Calculated properties

* rhombohedral F6GaK2Tl (space group R-3, no. 148), O_F, 1 in 18: DFT-PBEsol cell spin magnetic moment 1 μB, maximum site-projected spin moment 0.380 μB
* (010)-oriented double perovskite Ca2CrO6Sb surface, 11.0 Å film: HSE12s magnetization M 0.2 Bohr magnetons per atom
* tetragonal AgLaY4 (space group P4/mmm, no. 123), Pd_Ag, 1 in 4: DFT-HSE06 substitution energy E_sub -1.2 eV
* cubic C3Sc4 (space group I-43d, no. 220), F_C, 1 in 12: DFT-r2SCAN (remark: doubtful: the moment doesn't fit the electron count, so bands are partly filled on this k-mesh) cell spin magnetic moment 2.436 μB, maximum site-projected spin moment 0.181 μB